Simulation summary

| formula | space group | case | functional | remark | ⁴⁷Ti anisotropic hyperfine coupling b (A∥ = a + 2b) [MHz] |
|---|---|---|---|---|---|
| wurtzite aluminum nitride | - | Ti substituting for Al paired with O substituting for N (TiAl–ON), charge 0, spin 1, about Cs symmetry, nucleus: Ti with 3 N at 2.06 to 2.14 Å and 1 O at 2.16 Å, part of the defect and with the most spin | r2SCAN on HSE06 geometries | transition-metal guests' couplings missed their lab check; the orbital term is left out, and may be large; in a test radical the isotropic part was over 25% off the all-electron value | -2.45 |
| hafnium oxide (HfO₂) | Pca2₁ | Ti substituting for Hf (TiHf), charge -2, spin 1, about C1 symmetry, nucleus: Ti with 7 O at 2.15 to 2.40 Å, part of the defect and with the most spin | HSE06 hybrid DFT | transition-metal guests' couplings missed their lab check; the electron may be partly the host's own; the orbital term is left out, and may be large | -1.87 |
| magnesium oxide (MgO) | Fm3̄m | Ti substituting for Mg paired with N substituting for O (TiMg–NO), charge -1, spin 1, about C2 symmetry, nucleus: Ti with 1 N at 2.08 Å and 5 O at 2.19 to 2.20 Å, part of the defect and with the most spin | r2SCAN on HSE06 geometries | transition-metal guests' couplings missed their lab check; the orbital term is left out, and may be large; in a test radical the isotropic part was over 25% off the all-electron value | -5.65 |
| hafnon (hafnium silicate) | - | Ti substituting for Hf paired with F substituting for O (TiHf–FO), charge -1, spin 1, about Cs symmetry, nucleus: Ti with 7 O at 2.11 to 2.36 Å, part of the defect and with the most spin | DD-PBE0 on HSE06 geometries | transition-metal guests' couplings missed their lab check; the orbital term is left out, and may be large | -4.99 |